PBEsol predicts that the (001) face of tetragonal Fe2As (P4/nmm, #129) (5.8 Å slab) has a γ_surf of 1.02 J/m^2. revPBE predicts that the (11-20) face of rhombohedral Li4NCl (R-3m, #166) (5.4 Å slab) has a γ_surf of 0.47 J/m^2. LDA gives the (10-10) surface of wurtzite ZnS (P63mc) (6.5 Å film) a γ_surf of 0.58 J/m^2. MACE-MPA-0 (machine-learned potential) gives the (110) face of cubic GaAs (16.0 Å slab) a γ_surf of 0.57 J/m^2. As measured, it has a surface energy of 0.76 J/m² ((110) face, fracture surface energy).